Computed values

compound	space group	system	functional	remark	result
PdAg2	Pnma	(100) slab, 11.5 Å thick layer	r2SCAN	-	DOS within ~0.2 eV of EF 0.276 states/eV per atom
La6GaSb2	-	(10-10)-oriented slab, ~15 Å thick, indexed on the ordered crystal's axes, outermost La replaced by Y	r2SCAN	-	DOS within ~0.2 eV of EF 1.312 states/eV per atom
TaNbN2	P-6m2	(11-20) surface, 8.8 Å film	r2SCAN	-	DOS within ~0.2 eV of EF 0.509 states/eV per atom
ScRh4Ga3	R-3m	(10-10) slab, 5.0 Å thick layer	PBEsol	-	DOS within ~0.2 eV of EF 0.618 states/eV per atom
YCuIn	P-62m	(10-10) surface, 12.9 Å film	HSE06	-	DOS within ~0.2 eV of EF 0.569 states/eV per atom
LuFe2Si2	I4/mmm	-	PBEsol	-	DOS within ~0.2 eV of EF 0.975 states/eV per atom
Ba3AuAg3	C2/m	(001) surface, 15.9 Å film	r2SCAN+SOC	-	DOS within ~0.2 eV of EF 0.582 states/eV per atom
Au5In2Sb2	P-3m1	-	r2SCAN	-	DOS within ~0.2 eV of EF 0.406 states/eV per atom
V5Mo4Rh	P4/mmm	-	r2SCAN+SOC	-	DOS within ~0.2 eV of EF 0.730 states/eV per atom
Ta6WMo	I4/mmm	(100) slab, 4.6 Å thick layer	PBEsol	doubtful	DOS within ~0.2 eV of EF 1.487 states/eV per atom
BaAsF	Cmcm	-	r2SCAN	doubtful	DOS within ~0.2 eV of EF 0.161 states/eV per atom
V3Ru	Fm-3m	(110) slab, 6.3 Å thick layer	mBEEF	-	DOS within ~0.2 eV of EF 1.226 states/eV per atom
HfCoSi	P4/nmm	-	HSE06	-	DOS within ~0.2 eV of EF 0.505 states/eV per atom
NbRu5Al4	P4/mmm	(110) surface, 8.6 Å film	rev-vdW-DF2	-	DOS within ~0.2 eV of EF 0.812 states/eV per atom
Ti2Rh3	I4/mmm	(001) slab, 22.4 Å thick layer	HSE12	-	DOS within ~0.2 eV of EF 0.387 states/eV per atom
Ta3B2	P4/mbm	(101) surface, 7.2 Å film	PBEsol	-	DOS within ~0.2 eV of EF 0.483 states/eV per atom
ZrAu2Al2	P4/nmm	(100) slab, 4.1 Å thick layer	r2SCAN+SOC	-	DOS within ~0.2 eV of EF 0.685 states/eV per atom
Mg2CuAl	P4mm	(110) slab, 4.2 Å thick layer	r2SCAN	-	DOS within ~0.2 eV of EF 0.422 states/eV per atom
UGe3	Pm-3m	(111) slab, 9.6 Å thick layer	PBEsol+SOC	-	DOS within ~0.2 eV of EF 1.685 states/eV per atom
TiBi	P4/nmm	nanosheet, 1L	r2SCAN	-	DOS within ~0.2 eV of EF 0.695 states/eV per atom
CaSc4Ga5	P4/mmm	(110) slab, 4.8 Å thick layer	r2SCAN	-	DOS within ~0.2 eV of EF 0.594 states/eV per atom
Ru2GeSn	P4/mmm	(110) slab, 8.7 Å thick layer	rVV10	-	DOS within ~0.2 eV of EF 0.633 states/eV per atom
LaYAgAl	F-43m	-	r2SCAN+rVV10	-	DOS within ~0.2 eV of EF 0.836 states/eV per atom; mean Fermi speed 2.371 10⁵ m/s
CoRhAs2	P21/m	-	r2SCAN+rVV10	-	DOS within ~0.2 eV of EF 0.585 states/eV per atom